formula  symmetry  case  method  remark  work function [eV]
C1 Ge2 La2 Mn2  C2/m  (010) facet, 6.1-Å-thick slab  HSE06 hybrid DFT  doubtful  3.54